Simulation summary

VWCu2 (space group Cmmm) was studied in SevenNet-0 (machine-learned potential), where its bulk modulus equals 183 GPa.